Computed values

Compound & Symmetry & System & Method & Remark & Result \\
\hline
Ge4Sn3C & #6 & - & HSE06 hybrid DFT & - & volume 24 Å³/atom \\
Ni7Al & #139 & (100) in-plane biaxial strain of -1.5% & PET-OMat-S (machine-learned potential) & - & volume 11 Å³/atom \\
HfRuIrAl & F-43m & - & DFT (PBEsol) & without LO-TO splitting & highest zone-center phonon 287 cm-1 \\
BiSbOS2 & #46 & - & vdW-DF3-opt1 & - & electron effective mass 0.34 m_e \\
ordered BaAgAs0.5P0.5 & #187 & - & HSE06 hybrid DFT & - & formation energy -0.9 eV/atom \\
SrIrZn2 & #160 & - & r2SCAN meta-GGA & - & lowest optical phonon at the zone centre (negative if imaginary) 64.21 cm⁻¹ \\
ScLaPt2Al2 & #164 & at a pressure of 4 GPa & r2SCAN meta-GGA & - & change in volume -3.688 % \\
Na2AgAsO4 & #82 & - & r2SCAN meta-GGA & without LO-TO splitting & highest zone-center phonon 783 cm-1 \\
In2PbBr2I2 & #12 & - & DD-RSH-CAM & - & calculated band gap 2.0 eV \\
Rb3KH4 & Pm-3m & - & r2SCAN meta-GGA & - & formation energy -0.3 eV/atom \\
Cs5F4Br & #12 & - & PET-MAD-S 1.6 (machine-learned potential) & - & bulk modulus 17 GPa \\
In4Al2As3Bi3 & P3m1 & - & PET-OMat-S (machine-learned potential) & - & volume 32 Å³/atom \\
FePt4 & I4/m & - & EAM (force field) & - & lowest optical phonon at the zone centre (negative if imaginary) 90.96 cm⁻¹ \\
LiO8 & C2 & -1.6% biaxial strain in the (001) plane & HSEsol & doubtful: the k-mesh, or the interpolation on it, may be too coarse & density of states within about 0.2 eV of the Fermi level 0.187 states/eV per atom \\
ScGe2TaO8 & #119 & - & r2SCAN meta-GGA & - & lattice constant a 6.572 Å; lattice constant c 6.209 Å; density 6.182 g/cm³; mean distance to the nearest neighbour 1.795 Å \\
Cu2CrS4 & #111 & (001) in-plane biaxial strain of -2% & DFT-LDA & - & energy relative to the unstrained cell 7.558 meV/atom; mean in-plane stress, positive in tension -3.148 GPa \\
CaAgSeCl & #166 & - & SevenNet-0+D3(BJ) (machine-learned potential) & - & bulk modulus 40 GPa \\
VRu2Zn & #123 & - & HSE06 hybrid DFT & - & bulk modulus 238 GPa \\
Pd3Cu2Ge & Cmmm & - & HSE06 hybrid DFT & - & volume 14 Å³/atom \\
WPt3In2 & #123 & - & HSEsol & without LO-TO splitting & highest zone-center phonon 168 cm-1 \\
ordered Al0.8Ga0.2N & #71 & - & optB88-vdW & - & electron effective mass 0.54 m_e \\
NaHgSbS4 & #82 & - & mTASK & doubtful & hole mass (harmonic mean over directions) 2.493 m_e \\
Ti2Bi5Se12 & #12 & - & DFT (PBEsol) & - & bulk modulus 44 GPa \\
BiSb3S4F4 & #6 & - & PET-MAD-S 1.6+D3(BJ) (machine-learned potential) & - & formation energy -1.3 eV/atom \\
Ti3RePt2 & #123 & - & DFT (PBEsol) & - & volume 15 Å³/atom \\
BeCuGaS3 & #8 & - & HSE06 hybrid DFT & - & density 3.819 g/cm³; mean distance to the nearest neighbour 2.160 Å; lattice constant a 12.10 Å; lattice constant b 3.637 Å; lattice constant c 5.220 Å; β of the conventional cell 115.5 ° \\
LiZrPtGa & #216 & - & PET-MAD-S 1.6 (machine-learned potential) & - & lowest optical phonon at the zone centre (negative if imaginary) 142.0 cm⁻¹ \\
In3Ga2AlP6 & #25 & - & r2SCAN meta-GGA & - & density 4.205 g/cm³; mean distance to the nearest neighbour 2.436 Å; lattice constant a 4.009 Å; lattice constant b 4.009 Å; lattice constant c 17.12 Å; mean distance from the P site to its 4 nearest neighbours 2.462 Å \\
In2LuAlSe2S4 & #1 & - & DFT (PBEsol) & - & electron effective mass 0.18 m_e \\
ScSnTe & #129 & (001) in-plane biaxial strain of +0.5% & r2SCAN meta-GGA & - & volume 25 Å³/atom \\
TiRh5 & #65 & uniaxial [001] strain of +2%, laterally clamped & HSE06 hybrid DFT & - & lowest optical phonon at the zone centre (negative if imaginary) 121.2 cm⁻¹ \\
Nb2Ta4Mo3 & #164 & - & DFT (PBEsol) & without LO-TO splitting & highest zone-center phonon 227 cm-1 \\